Rb₂S₅ (001) [P2₁2₁2₁]/BaMg₂Bi₂ (101̄1) [P3̄m1] stack
functional: r2SCAN+rVV10 with HSE06 band edges
valence band offset E_v(film) − E_v(substrate): -2.47 eV
conduction band offset E_c(film) − E_c(substrate): -0.283 eV

Ga₂AsP (100) [P4̄m2] [zincblende (110)]/SrZrO₃ (010) [Pnma] stack
functional: r2SCAN+rVV10 with HSE06 band edges
valence band offset E_v(film) − E_v(substrate): 3.41 eV
conduction band offset E_c(film) − E_c(substrate): -0.129 eV

BeTe (110) [F4̄3m]/Ga₂O₃ (100) [C2/m] stack, coincidence cell 2
functional: r2SCAN+rVV10 with HSE06 band edges
valence band offset E_v(film) − E_v(substrate): 3.41 eV
conduction band offset E_c(film) − E_c(substrate): 1.63 eV

Si₃N₄ (101̄0) [P6₃/m]/CuGaSe₂ (110) [I4̄2d] stack
functional: r2SCAN+rVV10 with HSE06 band edges
valence band offset E_v(film) − E_v(substrate): -1.09 eV
conduction band offset E_c(film) − E_c(substrate): 3.34 eV

InI (111) [Cmcm]/Si (111) [Fd3̄m] stack
functional: r2SCAN+rVV10 with HSE06 band edges
valence band offset E_v(film) − E_v(substrate): 0.149 eV
conduction band offset E_c(film) − E_c(substrate): 0.449 eV

LaN (100) [Fm3̄m]/CaSb₂O₆ (101̄2) [P3̄1m] stack
functional: r2SCAN+rVV10 with HSE06 band edges
valence band offset E_v(film) − E_v(substrate): 4.04 eV
conduction band offset E_c(film) − E_c(substrate): -0.120 eV

P213 RuSi(100) on Pnma SrCaGe(100)
functional: r2SCAN+rVV10 with HSE06 band edges
valence band offset E_v(film) − E_v(substrate): 0.0887 eV
conduction band offset E_c(film) − E_c(substrate): -0.0713 eV

AlWO₄ (201̄) [C2/m]/ZnSiAs₂ (101) [I4̄2d] stack
functional: r2SCAN+rVV10 with HSE06 band edges
valence band offset E_v(film) − E_v(substrate): -1.80 eV
conduction band offset E_c(film) − E_c(substrate): -1.16 eV

SrS (100) [Fm3̄m]/GdInO₃ (101̄0) [P6₃cm] stack
functional: r2SCAN+rVV10 with HSE06 band edges
remark: 4f levels left out
valence band offset E_v(film) − E_v(substrate): 0.971 eV
conduction band offset E_c(film) − E_c(substrate): 0.847 eV

BaHI (001) [P4/nmm]/MgF₂ (100) [P4₂/mnm] stack
functional: r2SCAN+rVV10 with HSE06 band edges
valence band offset E_v(film) − E_v(substrate): 5.41 eV
conduction band offset E_c(film) − E_c(substrate): -0.732 eV

Cs₂S₃ (110) [Cmc2₁]/Ge (111) [Fd3̄m] stack
functional: r2SCAN+rVV10 with HSE06 band edges
valence band offset E_v(film) − E_v(substrate): -1.21 eV
conduction band offset E_c(film) − E_c(substrate): 0.535 eV

P4/ncc Sr3SiO5(101) on P63mc CdSe(10-10)
functional: r2SCAN+rVV10 with HSE06 band edges
valence band offset E_v(film) − E_v(substrate): -1.24 eV
conduction band offset E_c(film) − E_c(substrate): 2.92 eV

P42/nmc Zn3P2(001) on R-3m NaYS2(10-14)
functional: r2SCAN+rVV10 with HSE06 band edges
valence band offset E_v(film) − E_v(substrate): 2.57 eV
conduction band offset E_c(film) − E_c(substrate): 0.559 eV

CaCO₃ (101̄1) [R3̄c]/ZnO (112̄0) [P6₃mc] stack
functional: r2SCAN+rVV10 with HSE06 band edges
valence band offset E_v(film) − E_v(substrate): -0.836 eV
conduction band offset E_c(film) − E_c(substrate): 3.77 eV

Pnma NdScO3(100) on Fd-3m Si(110)
functional: r2SCAN+rVV10 with HSE06 band edges
remark: 4f levels left out
valence band offset E_v(film) − E_v(substrate): -3.29 eV
conduction band offset E_c(film) − E_c(substrate): 1.71 eV

P-3m1 Mg3Nb6O11(01-12) on Pm-3m BaSnO3(110)
functional: r2SCAN+rVV10 with HSE06 band edges
valence band offset E_v(film) − E_v(substrate): 2.66 eV
conduction band offset E_c(film) − E_c(substrate): 1.26 eV

ZnAl₂Se₄ (100) [I4̄]/ZnGa₂S₄ (100) [I4̄] stack
functional: r2SCAN+rVV10 with HSE06 band edges
valence band offset E_v(film) − E_v(substrate): 0.423 eV
conduction band offset E_c(film) − E_c(substrate): 0.0791 eV

Immm K2PtS2(011) on P-3m1 CaMg2As2(10-11)
functional: r2SCAN+rVV10 with HSE06 band edges
valence band offset E_v(film) − E_v(substrate): -0.707 eV
conduction band offset E_c(film) − E_c(substrate): -0.145 eV

RbNdSe₂ (101̄4) [R3̄m]/Si (110) [Fd3̄m] stack
functional: r2SCAN+rVV10 with HSE06 band edges
remark: 4f levels left out
valence band offset E_v(film) − E_v(substrate): -1.00 eV
conduction band offset E_c(film) − E_c(substrate): 0.393 eV

SiS₂ (010) [Ibam]/NaMgAs (101) [P4/nmm] stack, coincidence cell 3
functional: r2SCAN+rVV10 with HSE06 band edges
valence band offset E_v(film) − E_v(substrate): -3.20 eV
conduction band offset E_c(film) − E_c(substrate): -1.08 eV

LiNbO₂ (0001) [P6₃/mmc]/KI (100) [Fm3̄m] stack
functional: r2SCAN+rVV10 with HSE06 band edges
valence band offset E_v(film) − E_v(substrate): 2.55 eV
conduction band offset E_c(film) − E_c(substrate): 0.195 eV

NaScO₂ (101̄4) [R3̄m]/SnO₂ (110) [P4₂/mnm] stack
functional: r2SCAN+rVV10 with HSE06 band edges
valence band offset E_v(film) − E_v(substrate): 0.163 eV
conduction band offset E_c(film) − E_c(substrate): 3.10 eV

P63/mmc CaIn2P2(10-10) on Fm-3m GeTe(100)
functional: r2SCAN+rVV10 with HSE06 band edges
valence band offset E_v(film) − E_v(substrate): 0.554 eV
conduction band offset E_c(film) − E_c(substrate): 1.41 eV

MoTe₂ (0001) [P6₃/mmc]/RuTe₂ (110) [Pa3̄] stack, coincidence cell 2
functional: r2SCAN+rVV10 with HSE06 band edges
valence band offset E_v(film) − E_v(substrate): -0.0274 eV
conduction band offset E_c(film) − E_c(substrate): 0.480 eV

CuSbS₂ (001) [Pnma]/Si (100) [Fd3̄m] stack
functional: r2SCAN+rVV10 with HSE06 band edges
valence band offset E_v(film) − E_v(substrate): -0.0715 eV
conduction band offset E_c(film) − E_c(substrate): 0.452 eV

AgAlTe₂ (110) [I4̄2d]/SrAgP (101̄4) [P6₃/mmc] stack, coincidence cell 2
functional: r2SCAN+rVV10 with HSE06 band edges
valence band offset E_v(film) − E_v(substrate): -0.714 eV
conduction band offset E_c(film) − E_c(substrate): 0.306 eV

FeBO₃ (0001) [R3̄c]/K₂Se (111) [Fm3̄m] stack
functional: r2SCAN+rVV10 with HSE06 band edges
valence band offset E_v(film) − E_v(substrate): -2.24 eV
conduction band offset E_c(film) − E_c(substrate): -1.47 eV

SrTiO₃ (110) [Pm3̄m]/Gd₂O₃ (110) [Ia3̄] stack
functional: r2SCAN+rVV10 with HSE06 band edges
remark: 4f levels left out
valence band offset E_v(film) − E_v(substrate): 0.100 eV
conduction band offset E_c(film) − E_c(substrate): -1.96 eV

PbS (111) [Fm3̄m]/GaAs (111)A [F4̄3m] stack, coincidence cell 4
functional: r2SCAN+rVV10 with HSE06 band edges
valence band offset E_v(film) − E_v(substrate): -0.230 eV
conduction band offset E_c(film) − E_c(substrate): -1.09 eV

CaPtO₃ (110) [Cmcm]/InP (110) [F4̄3m] stack
functional: r2SCAN+rVV10 with HSE06 band edges
valence band offset E_v(film) − E_v(substrate): 0.540 eV
conduction band offset E_c(film) − E_c(substrate): 2.27 eV

BaMg₂Sb₂ (0001) [P3̄m1]/La₂O₂S (0001) [P3̄m1] stack, coincidence cell 2
functional: r2SCAN+rVV10 with HSE06 band edges
valence band offset E_v(film) − E_v(substrate): 2.73 eV
conduction band offset E_c(film) − E_c(substrate): -0.186 eV

AgCl (100) [Fm3̄m]/InAs (100) [F4̄3m] stack
functional: r2SCAN+rVV10 with HSE06 band edges
valence band offset E_v(film) − E_v(substrate): -1.32 eV
conduction band offset E_c(film) − E_c(substrate): 0.746 eV